## Cu2 In1 Mg1 (#194), (10-10) facet, 11.3 Å film
r2SCAN results
avg. NN distance rNN: 2.544 angstrom
film thickness t from the outermost nuclear positions: 9.729 angstrom
shortest interatomic distance: 2.365 angstrom